Calculated properties

Formula; Space group; Case; Theory; Calculated lowest direct bandgap [eV]
tetragonal Ga2AlNP2 (100) surface; I-4m2; 3.6 Å thick film; DFT-HSE06; 2.079